First-principles data

Ta₂Nb₇ in C2/m, under 2 GPa pressure | LDA | density of states within about 0.2 eV of the Fermi level 1.458 states/eV per atom
PdIr3GeSi3 in R3 | PBEsol | density of states within about 0.2 eV of the Fermi level 0.322 states/eV per atom
LaPt in P63/mmc | PBEsol | density of states within about 0.2 eV of the Fermi level 0.546 states/eV per atom | mean Fermi velocity 5.603 10⁵ m/s
Cd₂Ge₃ in C2/m | optB86b-vdW | density of states within about 0.2 eV of the Fermi level 0.460 states/eV per atom
Gd₃O in P6₃22 | r2SCAN | density of states within about 0.2 eV of the Fermi level 0.584 states/eV per atom | spin polarisation near the Fermi level 44.65 % | shear modulus (Hill average) 33.16 GPa | Young's modulus (Hill average) 85.04 GPa | elastic constant C11 110.5 GPa | elastic constant C12 52.14 GPa
Lu₄ZrAg₅ in P4/mmm, shear strain of +5.4% between the [001] and [110] directions | MGGAC | density of states within about 0.2 eV of the Fermi level 0.789 states/eV per atom
TaTi₂Se₄Te₂ in P3m1, biaxial ε∥ = +2%, (0001) plane | r2SCAN (remark: doubtful: the average over energy may be far from the value at the Fermi level itself, and can even change the other way) | density of states within about 0.2 eV of the Fermi level 0.752 states/eV per atom
CdSnSeTe in I4̄m2 | r2SCAN | density of states within about 0.2 eV of the Fermi level 0.176 states/eV per atom
LaY₂Co₂B₂O₃ in I4/mmm, biaxial ε∥ = +1%, (001) plane | LDA | density of states within about 0.2 eV of the Fermi level 0.329 states/eV per atom
Ni₇Zn₃ in C2/m, lattice fixed to that of Ni₇Cu₃ | BEEF-vdW | density of states within about 0.2 eV of the Fermi level 0.940 states/eV per atom | spin polarisation near the Fermi level -37.38 % | largest spin moment on one atom 0.313 μB
Ta3WB3 in R3m, on the lattice of Ta3WC3 | r2SCAN | density of states within about 0.2 eV of the Fermi level 0.375 states/eV per atom
BaLa₂FeO₆ in R3̄, lattice fixed to that of BaSc₂FeO₆ | PBEsol | density of states within about 0.2 eV of the Fermi level 0.509 states/eV per atom | spin polarisation near the Fermi level -100 % | largest spin moment on one atom 1.698 μB
HfCuSiAs in P4/nmm, shear strain of +0.75% between the [001] and [100] directions | r2SCAN | density of states within about 0.2 eV of the Fermi level 0.158 states/eV per atom | energy relative to the unstrained cell 0.207 meV/atom | shear stress 0.562 GPa
HfTaC₂ in R3̄m | rev-vdW-DF2 | density of states within about 0.2 eV of the Fermi level 0.275 states/eV per atom | mean Fermi velocity 7.556 10⁵ m/s
Sr₂LiAgIn₄Sn₂ in Amm2 | r2SCAN+SOC | density of states within about 0.2 eV of the Fermi level 0.175 states/eV per atom
Si₄CSn₃ in R3m, under 2 GPa pressure | PBEsol | density of states within about 0.2 eV of the Fermi level 0.232 states/eV per atom